DFT results

gaseous GeH2Cl, name: chlorogermyl radical by PBE0-D3(BJ)//ωB97X-D3(BJ) (remark: not checked against measurements) → vertical ionization energy 8.97 eV, adiabatic ionization energy 8.02 eV, vertical electron affinity 1.45 eV, adiabatic electron affinity 2.24 eV, anion vertical detachment energy 2.82 eV
gaseous Ge(SH)3, name: tris(sulfanyl)germanium by r2SCAN-D4//ωB97X-D3(BJ) (remark: not checked against measurements) → vertical ionization energy 7.95 eV, adiabatic ionization energy 7.09 eV, vertical electron affinity 1.89 eV, adiabatic electron affinity 2.70 eV, anion vertical detachment energy 3.34 eV
gaseous ZrCl2(OH), name: dichloro(hydroxo)zirconium by B2GP-PLYP-D3(BJ)//ωB97X-D3(BJ) (remark: not checked against measurements) → vertical ionization energy 7.58 eV, adiabatic ionization energy 7.38 eV, vertical electron affinity 0.87 eV, adiabatic electron affinity 0.98 eV, anion vertical detachment energy 1.24 eV
gaseous B(NH2), name: amidoboron by r2SCAN-D4//ωB97X-D3(BJ) (remark: this method's mean absolute error is over its lab check's limit) → vertical ionization energy 8.71 eV